r2SCAN+SOC run on AuSn5Sb4 in I4/mmm, (100) surface, 4.2 Å film finished: work function = 4.56 eV
DFT (r2SCAN) run on Hg3Zn2Te5 in Cm, neutral Zn vacancy (site 1 of 2), 30-atom cell finished: mean outward relaxation of the nearest neighbours around the defect = -0.084 Å, maximum displacement of a host atom from its unrelaxed position = 0.295 Å